{"formula": "In₅AlN₄As₂", "sg": "P3m1, No. 156", "case": "Pb_In (site 1 of 5), substitution level 1/15", "xc": "r²SCAN", "a-axis length [angstrom]": 3.638, "lattice parameter c [angstrom]": 19.25, "⟨dNN⟩ at the dopant site [angstrom]": 2.658, "per-atom volume change ΔV/V0 [%]": 0.461}
{"formula": "Ca₂Au₄AgAl₃", "sg": "C222, No. 21", "xc": "r²SCAN", "a-axis length [angstrom]": 6.113, "unit-cell edge length b [angstrom]": 6.147, "lattice parameter c [angstrom]": 10.97}
{"formula": "TaNb₃Mo", "sg": "P1̄, No. 2", "xc": "r²SCAN", "a-axis length [angstrom]": 5.432, "unit-cell edge length b [angstrom]": 5.441, "lattice parameter c [angstrom]": 6.484, "ρ [g cm⁻³]": 10.54, "average nearest-neighbor distance [angstrom]": 2.774, "shortest interatomic distance [angstrom]": 2.768}
{"formula": "Cu₅Al₂Si", "sg": "I4/mmm, No. 139", "xc": "r²SCAN", "a-axis length [angstrom]": 3.776, "lattice parameter c [angstrom]": 13.89, "ρ [g cm⁻³]": 6.707, "average nearest-neighbor distance [angstrom]": 2.547, "shortest interatomic distance [angstrom]": 2.540}
{"formula": "Ge₄SSe₃", "sg": "P2₁, No. 4", "case": "P_S, substitution level 1/4", "xc": "r²SCAN+rVV10", "a-axis length [angstrom]": 7.415, "unit-cell edge length b [angstrom]": 4.579, "lattice parameter c [angstrom]": 11.39, "doped-site bond distance d_avg, averaged over the 3 nearest neighbours [angstrom]": 2.405, "per-atom volume change ΔV/V0 [%]": -1.063}
{"formula": "fluorite-type PtIn₂", "case": "Sn_Pt, substitution level 1/8", "xc": "r²SCAN", "a-axis length [angstrom]": 6.472, "doped-site bond distance d_avg, averaged over the 8 nearest neighbours [angstrom]": 2.981, "per-atom volume change ΔV/V0 [%]": 3.224}
{"formula": "α-NbPd₃", "case": "Au_Pd (site 1 of 2), substitution level 1/27", "xc": "r²SCAN", "a-axis length [angstrom]": 3.908, "lattice parameter c [angstrom]": 8.032, "doped-site bond distance d_avg, averaged over the 12 nearest neighbours [angstrom]": 2.815, "per-atom volume change ΔV/V0 [%]": 0.458}
{"formula": "Pd₂SnTe₃Se₃", "sg": "Cm, No. 8", "xc": "GGA-PBEsol", "a-axis length [angstrom]": 12.29, "unit-cell edge length b [angstrom]": 3.982, "lattice parameter c [angstrom]": 8.587}
{"formula": "InGa₇AsP₇", "sg": "Pm, No. 6", "case": "distant dopant pair", "xc": "HSE", "a-axis length [angstrom]": 7.848, "unit-cell edge length b [angstrom]": 7.851, "lattice parameter c [angstrom]": 11.08, "shortest As···As pair distance d_min [angstrom]": 6.702}
{"formula": "Mg₃Hf₂TaN₆", "sg": "C2/m, No. 12", "xc": "r²SCAN", "a-axis length [angstrom]": 13.65, "unit-cell edge length b [angstrom]": 3.132, "lattice parameter c [angstrom]": 6.281}
{"formula": "CaCu₂Sb₂O₄Se₂", "sg": "P1̄, No. 2", "case": "As_Se, substitution level 1/8", "xc": "r²SCAN+D3(BJ)", "a-axis length [angstrom]": 3.723, "unit-cell edge length b [angstrom]": 3.723, "lattice parameter c [angstrom]": 13.06, "doped-site bond distance d_avg, averaged over the 4 nearest neighbours [angstrom]": 2.400, "per-atom volume change ΔV/V0 [%]": -0.026}
{"formula": "Ir₂CoNiAl₄", "sg": "P4/mmm, No. 123", "case": "Au_Ni, substitution level 1/4", "xc": "r²SCAN", "a-axis length [angstrom]": 4.214, "lattice parameter c [angstrom]": 5.832, "doped-site bond distance d_avg, averaged over the 8 nearest neighbours [angstrom]": 2.664, "per-atom volume change ΔV/V0 [%]": 1.812}
{"formula": "SrScSb", "sg": "I4/mmm, No. 139", "xc": "r²SCAN", "a-axis length [angstrom]": 4.654, "lattice parameter c [angstrom]": 16.82}
{"formula": "Mg₂YCu₉", "sg": "C2/m, No. 12", "xc": "r²SCAN", "a-axis length [angstrom]": 8.618, "unit-cell edge length b [angstrom]": 4.976, "lattice parameter c [angstrom]": 8.479}
{"formula": "Sc₄InSnC₂", "sg": "P6̄m2, No. 187", "xc": "r²SCAN", "a-axis length [angstrom]": 3.363, "lattice parameter c [angstrom]": 15.02, "ρ [g cm⁻³]": 4.937, "average nearest-neighbor distance [angstrom]": 2.515, "shortest interatomic distance [angstrom]": 2.280}
{"formula": "GeSb₄STe₆", "sg": "P3̄m1, No. 164", "xc": "r²SCAN+rVV10", "a-axis length [angstrom]": 4.215, "lattice parameter c [angstrom]": 23.75}